Calculated properties

We ran HISS on interstitial O near the a-HfO2/a-In3GaZn2O8 interface (1.8 Å into the amorphous In3GaZn2O8 from interface 1, bonded to 1 Hf + 1 O at charge +2, bonded to 1 Hf + 2 Zn at charge -2) (remark: one site in one model; a metastable level in HSE06; its depth differs with its charge; the same calculation in HSE06 missed its lab check) and found that its thermodynamic charge-state transition energy (-1/-2) measured from the valence band top of amorphous In3GaZn2O8 is 1.74 eV. We ran r2SCAN on vacant O site near the boundary between non-crystalline Al2O3 and non-crystalline In3GaZn2O8 (d = 0.1 Å from interface 1 into a-In3GaZn2O8, first shell 1 Al / 1 Ga / 1 In) (remark: one site in one model; one charge is only metastable; the glass itself may hold the carrier; a lower structure may be missing; the same calculation in HSE06 missed its lab check) and found that its thermodynamic charge-state transition energy (+2/0) measured from the valence band top of amorphous In3GaZn2O8 is 2.14 eV.